Calculations on a neutral vacant Zn site (next to 4 Se) in orthorhombic ordered ZnSe<sub>0.75</sub>Te<sub>0.25</sub> [Amm2, no. 38] (32-atom simulation cell, with respect to the elemental phases) with GGA-PBEsol yield an energy of formation of 2.78 eV.

With HSE06, we obtain for a neutral vacant Sb site (next to 4 Ga) in monoclinic As3 Ga5 In1 Sb3 [Pm, no. 6] (24-atom simulation cell, with respect to the elemental phases) (remark: doubtful: it includes the strain energy of another functional's geometry) an energy of formation of 3.01 eV.

With MACE-MPA-0 (machine-learned potential), we obtain for a neutral Sb vacancy in LiBaSb [P63/mmc] (24-atom cell, from the pure elements) an energy of formation of 3.51 eV.

With r2SCAN+SOC, we obtain for neutral N in an interstitial position in monoclinic Ba2 P2 Sc1 [C2/c, no. 15] (30-atom simulation cell, with respect to the elemental phases) (remark: doubtful: it includes the strain energy of another functional's geometry) an energy of formation of -1.10 eV.

Calculations on neutral O in an interstitial position in orthorhombic Al6 Cu1 Ru5 [Immm, no. 71] (24-atom simulation cell, with respect to the elemental phases) with HSE06 (remark: doubtful: it includes the strain energy of another functional's geometry) yield an energy of formation of -0.53 eV.

With r2SCAN+D4, we obtain for a neutral vacant Te site (site 1 of 3) in a sheet of ordered Sb<sub>2</sub>Se<sub>1.5</sub>Te<sub>1.5</sub> (20-atom simulation cell, with respect to the elemental phases) (remark: doubtful: it includes the strain energy of another functional's geometry) an energy of formation of 1.47 eV.

With r²SCAN, we obtain for neutral Kr in an interstitial position in tetragonal Bi3 Pd12 Zr1 [P4/mmm, no. 123] (32-atom simulation cell, with respect to the elemental phases) (remark: doubtful) an energy of formation of 6.03 eV.

With PET-OMAD-S (machine-learned potential), we obtain for a neutral vacant Ir site (next to 12 Ir) in cubic Al1 Ir7 [Fm-3m, no. 225] (Al-rich limit, 32-atom supercell) an energy of formation of 2.34 eV.

Calculations on a neutral Al vacancy (site 1 of 2) in Nb12Al3Sn [Pmmm] (32-atom cell, from the pure elements) with PET-OMat-S (machine-learned potential) yield an energy of formation of 3.62 eV.

Calculations on a neutral vacant I site in tetragonal As1 Cd4 I1 Se2 [I-42m, no. 121] (32-atom simulation cell, with respect to the elemental phases) with HSE06 (remark: doubtful: it includes the strain energy of another functional's geometry) yield an energy of formation of 3.00 eV.

With r²SCAN, we obtain for a neutral vacant Ti site (4-fold site) in orthorhombic N2 Ti4 Zn1 [Cmcm, no. 63] (42-atom simulation cell, with respect to the elemental phases) an energy of formation of 4.80 eV.

Calculations on a neutral vacant C site in hexagonal C2 P1 Se1 Ti4 [P-6m2, no. 187] (32-atom simulation cell, with respect to the elemental phases) with HSE06 (remark: doubtful: it includes the strain energy of another functional's geometry) yield an energy of formation of 2.68 eV.

Calculations on a neutral vacant Na site (site 3 of 4) in triclinic Na4 O4 Ti1 [P-1, no. 2] (36-atom simulation cell, with respect to the elemental phases) with MACE-MPA-0 (machine-learned potential) yield an energy of formation of 2.54 eV.

Calculations on a neutral Ti vacancy (site 1 of 3) in Ti5TaAl2C4 [P-3m1] (48-atom cell, from the pure elements) with r²SCAN yield an energy of formation of 5.11 eV.

Calculations on a neutral Au-on-Bi antisite in hexagonal Au1 Bi2 Mg6 [P-62m, no. 189] (27-atom simulation cell, with respect to the elemental phases) with mBEEF (remark: doubtful: it includes the strain energy of another functional's geometry) yield an energy of formation of -0.58 eV.

Calculations on a neutral vacant Cd site (site 3 of 3) in tetragonal Cd6 Cu1 In1 O8 [P-42m, no. 111] (32-atom simulation cell, with respect to the elemental phases) with GGA-PBEsol (remark: doubtful: it relaxed to a cell whose proportions differ from the given one's by over 8%) yield an energy of formation of 2.70 eV.

Calculations on the neutral S self-interstitial in rhombohedral S8 Sn1 Zr4 [R-3m, no. 166] (26-atom simulation cell, with respect to the elemental phases) with GGA-PBEsol yield an energy of formation of 0.96 eV.

With r²SCAN, we obtain for a neutral vacant N site (site 4 of 4) in triclinic C1 N4 V1 Zr4 [P1, no. 1] (30-atom simulation cell, with respect to the elemental phases) an energy of formation of 3.54 eV.

Calculations on a neutral Ru-on-W antisite in orthorhombic O5 Ru1 W1 [Pmma, no. 51] (28-atom simulation cell, with respect to the elemental phases) with r²SCAN (remark: doubtful) yield an energy of formation of 5.72 eV.

With r2SCAN+SOC, we obtain for a neutral Xe interstitial in W2N [P63/mmc] (24-atom cell, W-rich) (remark: doubtful: it includes the strain energy of another functional's geometry) an energy of formation of 18.43 eV.

With PET-MAD-S 1.6 (machine-learned potential), we obtain for a neutral vacant Ir site (site 1 of 4) in tetragonal Ir9 Pt1 W2 [P4/mmm, no. 123] (48-atom simulation cell, with respect to the elemental phases) an energy of formation of 2.33 eV.

Calculations on a neutral vacant Se site (site 2 of 3) in monoclinic ordered PbSe<sub>0.75</sub>Te<sub>0.25</sub> [C2/m, no. 12] (32-atom simulation cell, with respect to the elemental phases) with GGA-PBEsol yield an energy of formation of 2.22 eV.

Calculations on a neutral Si vacancy (9-fold site) in TaReSi [P31m] (27-atom cell, from the pure elements) with vdW-DF3-opt2 yield an energy of formation of 1.53 eV.

With GGA-PBEsol, we obtain for a neutral vacant Bi site (site 2 of 2) in rhombohedral Bi1 Ca3 O6 [R-3, no. 148] (40-atom simulation cell, with respect to the elemental phases) (remark: doubtful: two programs disagree under PBEsol) an energy of formation of 3.67 eV.